{"formula": "S3 Se1 Zn4", "sg": "No. 215", "case": "As atom occupying a S lattice site, alloy with ordered site occupancies", "xc": "DD-RSH-CAM", "dNN(As–Se) at q = +2 [Å]": 2.45, "off-center displacement of As (charge state +2) [Å]": 0.74, "dNN(As–Zn) at q = +1 [Å]": 2.55, "off-center displacement of As (charge state +1) [Å]": 0.01, "dNN(As–Zn) at q = 0 [Å]": 2.41, "off-center displacement of As (charge state 0) [Å]": 0.09}
{"formula": "Mg1 Se8 Zn7", "sg": "No. 216", "case": "As atom occupying a Zn lattice site, ordered alloy, Wyckoff position 4b, coordinated by 4 Se at an average distance of 2.47 Å", "xc": "DD-RSH-CAM", "dNN(As–Se) at q = +3 [Å]": 2.37, "off-center displacement of As (charge state +3) [Å]": 0.01, "dNN(As–Se) at q = +2 [Å]": 2.47, "off-center displacement of As (charge state +2) [Å]": 0.01, "dNN(As–Se) at q = +1 [Å]": 2.52, "off-center displacement of As (charge state +1) [Å]": 0.07}